Calculated properties

1. triclinic Pb4Cd3SeTe6 [P-1], Ga dopant on a Cd site (Ga_Cd) (site 2 of 2), substitution level 1/6: r2SCAN calculated widest band gap in the vicinity of the Fermi level 0.223 eV, calculated gap between the highest occupied and lowest unoccupied levels 0.000 eV